Simulation summary

bare W(110), surface W atom (bonded to 10 W, and to W and Cl of the adsorbate; 0.1 Å above the adsorbate-free surface's top heavy atom; one of 4 alike) beside the adsorbed product of the step WCl4* → WCl3* + Cl* (earlier: WCl5 dissociates at its bond to Cl), coverage 0.88 per nm² by PBEsol ΔSCF on r²SCAN+rVV10 geometries (remark: its lab check passed, but had no case like this; the product may have lower forms) → core-level W 4f7/2 binding energy (from the Fermi level, calibrated to one measured line) 31.22 eV, core-level W 4f7/2 binding-energy shift (relative to the substrate's own line) -0.18 eV